DFT results

O-site F in amorphous Ga-Zn mixed oxide ([Ga]:[Zn] = 5:1), 3-fold O site, pre-defect bonds to Ga of 1.85/1.85/1.89 Å / HISS (remark: a learned potential made the glass; not checked against measurements; one site in one model; one of its charges may have a lower form; the ion has left its site, so it's more like an interstitial near a neutral vacancy; it settled at another place or with other bonds) / transition level below conduction band (+1/-1) 0.43 eV
Sn-doped GaAs (F-43m, 6.25% of As sites substituted, 1.4×10²¹ cm⁻³), non-SOC calculation, ordered array of neutral impurities, host at its undoped r2SCAN lattice constants / TASK on r2SCAN geometries (remark: not checked against measurements) / shift of the valence band edge on doping (aligned at the host's cores) 0.397 eV / spectral weight kept by the valence band edge 80 % / share of the valence band edge on Sn 16 % / shift of the conduction band edge on doping (aligned at the host's cores) 0.178 eV / spectral weight kept by the conduction band edge 90 % / share of the conduction band edge on Sn 1.1 %
wurtzite zinc oxide (P6_3mc), substitutional Os on the Zn site, charge +1, spin 3/2, about Cs symmetry, nucleus: Zn with 4 O at 1.95 to 1.97 Å, 3.53 Å from the atom with the most spin, mean of 2 alike / DD-PBE0 on HSE06 geometries (remark: the ground state is unsure; the isotropic part lacks core polarization) / isotropic ⁶⁷Zn hyperfine coupling a 3.24 MHz / axial ⁶⁷Zn hyperfine coupling b (A∥ = a + 2b) 0.23 MHz
polar o-ZrO2 with 12.5% of the cations replaced by Ti, in-plane lattice fixed to the polar phase's (111) plane at +2% biaxial strain, most stable orientation of this phase, one Zr28Ti4O64 special quasirandom structure / DFT-r2SCAN (remark: not checked against measurements; the best-oriented polar phase is strongly distorted) / shortest edge of the pseudocubic cell 5.063 Å / middle edge of the pseudocubic cell 5.095 Å / longest edge of the pseudocubic cell 5.365 Å
amorphous SiO2 on amorphous InGaZnO4 (model 2), O atom (bonded to 1 Ga at 1.85 Å, 1 Zn at 2.01 Å and 1 In at 2.13 Å; 3.1 Å from the defect's centre; 4.5 Å into the amorphous InGaZnO4 from the interface) at an O vacancy with added F (charge +1; 1.9 Å into the amorphous InGaZnO4 from the interface) in a stack / r2SCAN ΔSCF on HSE06 geometries (remark: atoms' shifts narrowly missed their lab check; one small model of the interface) / core-level O 1s binding-energy shift (relative to the mean line inside the amorphous InGaZnO4 without the defect) 0.14 eV
amorphous Ga-Zn oxide (Ga:Zn = 1:1), O atom (neighbours Ga at 1.88 Å (which has 4 O), Zn at 1.93 Å (4 O), Ga at 1.96 Å (5 O)), defect-free, quenched sample 1, 1 eV broadening, energy scale calibrated to ZnO's measured peak / r2SCAN with half a core hole (remark: such values missed their lab check; a learned potential made the glass) / onset of the O K-edge absorption (where the cross-section reaches 0.25 Mb) 532.41 eV / centroid of the O K-edge absorption (over 528 to 548 eV) 539.09 eV / peak energy of the O K-edge absorption (1st of 5 peaks) 534.3 eV / peak energy of the O K-edge absorption (2nd of 5 peaks) 536.6 eV / peak energy of the O K-edge absorption (3rd of 5 peaks) 540.4 eV / peak energy of the O K-edge absorption (4th of 5 peaks) 544.3 eV
amorphous indium gallium oxide with an atomic In:Ga ratio of 1:2, In atom (bonded to 5 O and 1 H; to 6 O without the defect; 2.36 Å from the defect) at an O vacancy holding one H (charge -1; as H on metal; the missing O was bonded to 2 In and 1 Ga; nearest metals Ga at 1.6 Å, In at 2.4 Å, In at 2.5 Å, Ga at 3.2 Å and Ga at 3.4 Å) / DFT-r2SCAN (remark: not checked against measurements; a learned potential made the glass; metals trap two of the electrons, and in HSE06 such forms are almost never as stable as charge +1; includes a lasting rearrangement of the glass; without the cell's charged background, about 0.2 eV higher per unit of positive charge; with the core hole its sign may differ) / initial-state In 1s binding-energy shift (relative to its element's mean in the defect-free film) 0.30 eV / initial-state In 1s binding-energy shift (relative to the same atom without the defect) 0.48 eV
the reaction Mo(cyclo[CCHCHCHCHCH])* → Mo* + cyclo[CCHCHCHCHCH]* on Mo/Si-terminated tetragonal MoSi2(110) / harmonic transition-state theory on r2SCAN+rVV10//rev-vdW-DF2 (remark: the same calculation in rev-vdW-DF2 missed its lab check on barriers; DFT didn't follow the whole path) / log10 of the forward rate constant in s⁻¹ (200 °C) -3.4 / log10 of the forward rate constant in s⁻¹ (300 °C) -0.6 / log10 of the forward rate constant in s⁻¹ (400 °C) 1.4 / log10 of the backward rate constant in s⁻¹ (300 °C, per site at unit coverages) 11.5
one H atom on free-standing graphene with a divacancy rebuilt as three pentagons and three heptagons / r2SCAN+rVV10 (remark: not checked against measurements; roughly relaxed, and needn't be a minimum or a saddle) / energy relative to the free atom (held at the neck of the widest channel) 1.04 eV
zinc-blende gallium phosphide (F-43m), Te-vacancy pair (Te_P–V_Ga), charge +1, spin 3/2, about C3v symmetry, nucleus: P with 3 Ga at 2.35 to 2.37 Å, with the most spin, mean of 3 alike / DFT-HSE06 (remark: the ground state is unsure) / net spin on the atom (in its Voronoi cell) 0.655 electrons / net s spin on the atom (in its PAW sphere) 0.022 electrons / net p spin on the atom (in its PAW sphere) 0.343 electrons / net d spin on the atom (in its PAW sphere) -0.001 electrons
Si vacancy with N in place of C beside it near the interface of nitrided SiO2 on the polar faces of 4H-SiC, 3.2 Å into the 4H-SiC from interface 1 (4H-SiC Si face (0001), SiO2 nitrided) / DFT-HSE06 (remark: one site in one model; the defect moves or rebonds away from this site; its rebonding leaves an atom further out short of a bond; not checked against measurements) / passivation reaction energy (negative if exothermic) exchanging atoms with N2 molecules and graphite (Fermi level at mid-gap of 4H-SiC) -2.14 eV
aqueous-phase hydrolysis of the Hf-O linkage by H3O⁺ in the HfF3-OHf(OH)3 cluster representing HfO2, hydrolysis reaction, 3 additional explicit waters, etchant concentration 1 mol/L / r2SCAN-D4/SMD//B3LYP-D4 (remark: this method missed its lab check; includes the metal's uptake of water; the metal may hold too few waters; forms with a further bridge, which can be much lower, were left out) / Gibbs energy of the reactant complex relative to the separated reactants (25 °C) -140.9 kJ/mol / Gibbs energy of the transition state relative to the separated reactants (Hf-O breaks, 25 °C) -74.6 kJ/mol / Gibbs energy of the product complex relative to the separated reactants (25 °C) -103.5 kJ/mol
clean Si(001)-2×1, band of the antisymmetric Ge-H stretch of GeH2 bonded to two Ge (mixed with the antisymmetric Ge-H stretch of GeH2 bonded to Ge; one mode per cell) at the reacting site after the step Ge2H6(g) → Ge2H5* + H* (at the two atoms of one dimer (bare Si and bare Ge)), 2.4 nm² cell / rev-vdW-DF2 (remark: the product may have lower forms) / harmonic wavenumber 2053 cm-1
TaN (P-6m2), Ca migration by the vacancy mechanism, on Ta's site, paired with a vacancy of Ta / RPBE on r2SCAN geometries (remark: the same calculation in r2SCAN missed its lab check; a structure wasn't relaxed in its final electronic state) / activation energy of diffusion at a fixed vacancy concentration 2.80 eV
cyclo[C(O)CCHCH2CHCCH2CH2](ads) on Pt(111) / rev-vdW-DF2 / shortest bond from adsorbate O to surface Pt 2.13 Å / shortest bond from adsorbate C to surface Pt 2.04 Å / O-C bond length within the adsorbate 1.28 Å / longest C-C bond length within the adsorbate 1.56 Å
clean palladium (111) surface, ordered monolayer of the phosphonic acid C4H11O3P (R-PO(OH)2 → RPO3H* + ½ H2, R = butyl), grafting density 5.09 molecules/nm², 1 per simulation cell / rev-vdW-DF2 (remark: this kind of calculation missed its lab check; r2SCAN+rVV10's magnetism here may be an artefact; such changes were mostly too negative) / change in work function on coating -1.71 eV
O vacancy near the interface of amorphous SiO2 on single-layer MoS2, SiO2 (amorphous), 6.5 Å in from interface 2, site with silicon coordination 2, μe at the valence band top of MoS2 (monolayer), energy referred to O2 molecules / HSE06+D3(BJ) (remark: one site in one model; not checked against measurements) / formation energy (charge 0) 5.36 eV
OH-terminated m-HfO2(001) (7.6 bridging OH nm⁻²), surface Hf atom (bonded to 6 O, and to F of the adsorbate; 1.1 Å below the adsorbate-free surface's top heavy atom) beside intact adsorbed HF, surface coverage 0.95 nm⁻² / r2SCAN ΔSCF on r2SCAN+rVV10 geometries (remark: its lab check passed, but had no case like this; its calibration, in a metal, may not carry over; at best metastable, as a reacted form is lower; less sure for a transition metal in a compound) / core-level Hf 4f7/2 binding energy (from the vacuum level of the adsorbate-free surface, calibrated to one measured line) 21.61 eV
cubic ordered Ga0.75Al0.25P (P-43m), substitutional B on the Ga site, alloy with ordered site occupancies / DFT-r2SCAN / Bader charge of the B atom (defect charge 0) 0.56 e
the second intermediate in the aqueous cleavage of the Si-O bond of Si(NH2)(OH)2-OSiH3 (a cluster model of silicon oxynitride) by H2F3⁻, 3 further explicit waters, etchant at 1 mol/L, associative path; at this point: adduct / B3LYP-D4/C-PCM / Si-O distance (bond to the leaving group) 1.769 Å
zinc-blende Ge0.5Si0.5, substitutional Co on the Si site, ordered cell, neutral defect with 1 unpaired spin, defect density 1e20 cm⁻³ / PBEsol (partly with r2SCAN force constants) + T-matrix and Boltzmann transport (remark: the same calculation in r2SCAN missed its lab check; leaves out scattering by the defect's spin or reorientation; rough, as its electronic state depends on the k-points; the real, disordered material conducts heat much less well) / lattice thermal conductivity at 300 K (free paths limited by boundaries to 20 nm) 6.56 W/(m K) / lattice thermal conductivity at 300 K (free paths limited by boundaries to 100 nm) 12.1 W/(m K) / lattice thermal conductivity at 300 K (free paths limited by boundaries to 1000 nm) 18.5 W/(m K)
(101) surface of α-cristobalite SiO2 with 4.9 Q³ silanols per nm², reaction Zr-O-H* + GaMe3 → Zr-O-GaMe2* + CH4 (next cycle's ligand exchange; following O-H* + ZrCl4 → O-ZrCl3* + HCl and then O-ZrCl3* + H2O → O-ZrCl2(OH)* + HCl and then O-ZrCl2(OH)* + H2O → O-ZrCl(OH)2* + HCl and then O-ZrCl(OH)2* + H2O → O-Zr(OH)3* + HCl; the grafted Zr is bonded to one O and one OH of the surface), computational cell spanning 1.63 nm^2 / HSE06-D3(BJ)//r2SCAN+rVV10 / lowest unoccupied level of the slab (after the step, with any gaseous product gone, relative to vacuum) -1.39 eV
the gas-phase ligand exchange RhCl3 + Si(CH3)3(N(CH3)2) → Rh(N(CH3)2)Cl2 + SiCl(CH3)3 / ωB97M-V//ωB97X-D3(BJ) (remark: not checked against measurements; a ground state's spin is unsure) / reaction enthalpy at 298 K -100.7 kJ/mol / Gibbs energy of reaction at 100 °C and 1 bar -105.9 kJ/mol / Gibbs energy of reaction at 200 °C and 1 bar -107.3 kJ/mol / Gibbs energy of reaction at 300 °C and 1 bar -108.7 kJ/mol / Gibbs energy of reaction at 400 °C and 1 bar -110.2 kJ/mol
hexagonal cobalt (P6_3/mmc), bound vacancy–phosphorus pair, FM state, P 12-fold coordinated to Co / r2SCAN on rescaled RPBE geometries (remark: not checked against measurements; this functional tends to overestimate metals' moments) / binding energy of interstitial P to the vacancy (positive if they attract, without zero-point energy) 4.55 eV / binding energy of interstitial P to the vacancy (positive if they attract, with zero-point energy from RPBE) 4.59 eV
amorphous 2:1:3 indium-gallium-zinc oxide, Ga atom (bonded to 4 O at 1.82 to 1.88 Å), sample 7, generated by quenching, no defect introduced / LAK on r2SCAN geometries (remark: such values missed their lab check; a learned potential made the glass) / quadrupole coupling C_Q of ⁷¹Ga -6.4 MHz
isolated Co(ads) at step B (triangular microfacet) of Ni(111) / transition-state theory on RPBE (remark: the same calculation in r2SCAN+rVV10 missed its lab check on barriers; the adatom is metastable, as it's lower once it enters or rearranges the surface; only a scale, as the barrier is under 3 kT) / rate per path of hopping on the terrace (250 °C) 2.6e+11 s⁻¹ / rate per path of hopping on the terrace (400 °C) 4.3e+11 s⁻¹
aqueous conversion of [MoO(H3SiO4)(OH)2(H2O)2] (distorted octahedral, doublet, ligand bound by 1 O, protonated at O ×3) to [MoO(H3SiO4)(OH)2(H2O)] (trigonal bipyramidal, doublet, ligand bound by 1 O, protonated at O ×3), balanced by liquid water; ligand, in any protonation state: silicate / PBE0-D3(BJ)/SMD//B3LYP-D4 with no outer waters (remark: not checked against measurements) / standard Gibbs energy change at 25 °C -10.9 kJ/mol
bixbyite scandium oxide, F-vacancy pair (F_O–V_Sc), charge -2, on the Sc site with 6 O at 2.12 Å, atom: Sc with 5 O at 1.97 to 2.18 Å and 1 F at 2.24 Å, 2.2 Å from the defect / DFT-r2SCAN / Bader charge of Sc (ground state) 2.06 e / change in the Bader charge of Sc (from the perfect crystal) -0.01 e
alpha-alumina, substitutional vanadium on the Al site, total spin moment of 1 μB in the +1 charge state and 2 μB in the 0 charge state / HISS (remark: such values missed their lab check) / relaxation energy (charge +1, from the geometry of charge 0) 1.28 eV / Huang Rhys factor (charge +1, from the geometry of charge 0) 15 / effective phonon energy (charge +1, along the +1/0 configuration coordinate) 80 meV / relaxation energy (charge 0, from the geometry of charge +1) 1.37 eV / Huang Rhys factor (charge 0, from the geometry of charge +1) 16 / effective phonon energy (charge 0, along the +1/0 configuration coordinate) 79 meV
LaCl3 surface with (10-10) orientation, reaction La* + 3 Cl* + 3 iPrOH(g) → La vacancy + La(OiPr)3(g) + 3 HCl(g) at a top La atom (originally bonded to 8 Cl), in-plane supercell area: 1.96 nm2 / rev-vdW-DF2//r2SCAN+rVV10 (remark: r2SCAN+rVV10 missed its lab check on which materials etch) / overall reaction energy per atom removed 5.99 eV
a-In2O3, O atom (neighbours In at 2.13 Å (which has 6 O), In at 2.19 Å (6 O), In at 2.25 Å (6 O), In at 2.28 Å (6 O)), defect-free quenched configuration #7, spectral broadening 1 eV, measured ZnO peak used as the energy calibration standard / LAK with a full core hole on r2SCAN geometries (remark: not checked against measurements; a learned potential made the glass) / peak cross-section of the O K-edge absorption (1st of 2 peaks) 0.91 Mb / peak cross-section of the O K-edge absorption (2nd of 2 peaks) 1.09 Mb
near-interface In dangling bond back-bonded to two As and two O atoms at Al2O3 on In-terminated InAs(001), 1.0 Å into the InAs from interface 1, the upper cation-terminated (001) face of InAs against Al2O3, total charge 0, reaction: In-H → bare In + H in a nearby bond / DFT-HSE06 (remark: one path at one site in one model; the atom ends bonded to another, not bare; the bonds that change differ from those named; an end point may not be fully relaxed; the path dips below its start; not checked against measurements) / reaction energy (final less initial state) 0.14 eV